Computed values

According to HSE06 on r2SCAN+rVV10 geometries, a monolayer of SnSe isostructural with SnS (at +2% strain along the armchair axis with the other axis held, relaxed from a polar start) (remark: not checked against measurements) has a calculated band gap of 1.68 eV.
According to PBE0-D3(BJ)//ωB97X-D3(BJ), the gas-phase abstraction TaI5 + H → TaI4 + HI (remark: the same calculation in ωB97M-V missed its lab check on activation energies; strong spin-orbit coupling is left out) has an activation enthalpy at 298 K (from separated reactants, doublet path) of -8.8 kJ/mol.
According to PBEsol, a single Mo adatom on β-Si3N4(10-10) with 4.5 NH2 and 4.5 NH per nm² (unreacted with the surface) (remark: the same calculation in r2SCAN+rVV10 missed its lab check; may include a change of the surface itself; rests on an intact structure that is metastable against reacting with the surface) has a binding energy against the free atom (positive if bound) of 0.69 eV.
At the CCSD(T)//ωB97X-D3(BJ) level, gaseous InMeI2 (name: diiodo(methyl)indium) (remark: not checked against measurements; probably a little low, as the bonds to iodine come out too short) shows a vertical electron affinity of 0.37 eV and an anion vertical detachment energy of 2.52 eV.
According to LAK on r2SCAN geometries, a Ga atom (neighbours O at 1.83, 1.85 and 1.93 Å; H at 1.57 Å; nearest metal Ga at 2.99 Å; 1.57 Å from the defect) at an O vacancy holding two H (charge 0; as two H on metals; the missing O was bonded to 2 Ga and 1 Zn; nearest metals Zn at 1.7 Å, Ga at 2.0 Å, Ga at 2.7 Å, Zn at 2.8 Å and Zn at 3.5 Å) in InGaZnO4 (amorphous, low density, 5.24 g/cm³) (remark: such values missed their lab check; a learned potential made the glass; includes a lasting rearrangement of the glass; the sign means little, as η is near 1) has a quadrupole coupling C_Q of ⁷¹Ga of 17.1 MHz and a field-gradient asymmetry η of 0.90.
According to r2SCAN, an O atom (bonded to 3 In; 2.43 Å from the defect) at an O vacancy holding two H (charge 0; as two H on metals; the missing O was bonded to 2 In and 2 Zn; nearest metals In at 2.1 Å, Zn at 2.2 Å, Zn at 2.3 Å, In at 2.3 Å and Zn at 3.3 Å) in amorphous In-Zn-O with In:Zn = 2:1 (remark: not checked against measurements; a learned potential made the glass; with the core hole its sign may differ) has an initial-state O 1s binding-energy shift (relative to its element's mean in the defect-free film) of 0.02 eV and an initial-state O 1s binding-energy shift (relative to the same atom without the defect) of 0.13 eV.
According to RPBE on rescaled PBEsol geometries, aluminum as a solute on the (0001) face of Ru [P6_3/mmc, No. 194] (unreconstructed, with the A step (close-packed, with a square microfacet), on the vicinal (01-19) surface with terraces 10.5 Å wide on average, between A and B steps in turn, one Al per 8.1 Å of step, relative to Al in place of a top-layer Ru atom in the terrace's middle) (remark: not checked against measurements) has a site energy (in place of a step-edge Ru atom) of -0.07 eV, a site energy (in place of a top-layer Ru atom at the step's foot) of 0.32 eV, a site energy (attached to the step as an adatom, with the extra Ru atom at the bulk's energy) of 0.12 eV and a site energy (as an adatom on the terrace, with the extra Ru atom at the bulk's energy) of 1.21 eV.
At the HSE06 level, O interstitial in amorphous In-Ga-Zn-O (In:Ga:Zn = 1:1:2) (at a site where it rests at charge 0 as a peroxide ion, with O bonded to Zn at 2.01 Å, In at 2.17 Å, and O bonded to Zn at 1.97 Å, In at 2.29 Å, Fermi level at the conduction band minimum, against ½O2) (remark: a learned potential made the glass; not checked against measurements, and a related check on crystals missed; one site in one model; includes a lasting rearrangement of the glass) shows a formation energy (charge -2) of -1.29 eV.
According to HSE06 + one-dimensional multiphonon theory, a zinc–lithium defect pair (Zn_Si–Li_i) in diamond cubic Si [Fd-3m, No. 227] (net spin 1 μB at charge 0 and 0 μB at charge -1) (remark: the carrier changes its orbital on the way; from an extrapolated curve; other routes probably dominate; such values missed their lab check badly, and real capture can be far faster) has a direct multiphonon capture cross-section at 300 K (electron capture at charge 0) of 1.2e-24 cm², a direct multiphonon capture cross-section at 450 K (electron capture at charge 0) of 1.3e-22 cm² and a direct multiphonon capture coefficient at 300 K (electron capture at charge 0) of 2.5e-17 cm³/s.
At the r2SCAN on r2SCAN+rVV10 geometries level, a Hf atom (in Cl3HHfLaO2; bonded to O and 3 Cl, and to O of the surface) of the adsorbed product of the step La-O-H* + HfCl4 → La-O-HfCl3* + HCl (earlier: LaCp3 binds at O-H and loses Cp as CpH, then H2O replaces the grafted group's Cp with OH, releasing CpH (twice)) on low-cristobalite SiO2 (101) facet terminated by single silanols at 4.9/nm² (coverage 0.61 per nm²) (remark: the product may have lower forms) shows a Bader charge of Hf (ground state) of 2.40 e.
At the ωB97M-V/SMD//B3LYP-D4 with no outer waters level, the aqueous conversion of [Ti(C3H6NO3)(OH)3(H2O)] (distorted octahedral, singlet, ligand bound by 1 amine N and 1 carboxyl O, protonated at alcohol O) to [Ti(C3H5NO3)(OH)2(H2O)] (octahedral, singlet, ligand bound by 1 alcohol O, 1 amine N and 1 carboxyl O) (balanced by liquid water; ligand, in any protonation state: L-serinate) (remark: not checked against measurements) shows a standard Gibbs energy change at 25 °C of 1.5 kJ/mol.
At the HSE06 ΔSCF on r2SCAN+rVV10 geometries level, an N atom (bonded to 2 C and Si, and to Zr of the surface; one of 2 alike) of intact adsorbed SiMe2(NMe2)2 on hydroxylated monoclinic ZrO2(-111), with 4.5 bridging OH per nm² (coverage 0.75 per nm²) (remark: not checked against measurements; a bond of the surface opens) shows a core-level N 1s binding-energy shift (relative to N bonded to 2 C and Si in gaseous SiMe2(NMe2)2) of 0.28 eV.